Within RPBE at r²SCAN's lattice, the complex formed by platinum on a lattice site and the oxygen interstitial in silicon-I (charge 0, Cs symmetry, local vibrational mode: the highest of 2, an asymmetric Si-O-Si stretch) is found to have a harmonic vibrational frequency (64-site supercell, single k-point) of 1057 cm^-1.

Within PBEsol, the band of the antisymmetric C-H stretch of CH3 bonded to O (6 modes per cell) at the reacting site after the step O-H* + Hf(OMe)4 → O-Hf(OMe)3* + MeOH on α-cristobalite SiO2(101) with 4.9 single silanols per nm² (1.6 nm² cell) (remark: such values missed their lab check in r2SCAN+rVV10; the product may have lower forms) is found to have an intensity-weighted mean harmonic frequency of 2988 cm^-1.